With harmonic transition-state theory on rev-vdW-DF2, we obtain for the reaction MoH* → Mo* + H* on Mo(111) (remark: this method missed its lab check on barriers) a lg(k_fwd/s⁻¹) at 200 °C of 11.0, a lg(k_fwd/s⁻¹) at 300 °C of 11.4, a lg(k_fwd/s⁻¹) at 400 °C of 11.6 and a log10 kb (s⁻¹ per site, unit coverages) at 300 °C of 11.6.